{"formula": "BiSbTe3", "sg": "R3m", "case": "sheet, 3 layers", "xc": "PBE+D3(BJ)", "calculated direct band gap [eV]": 0.354}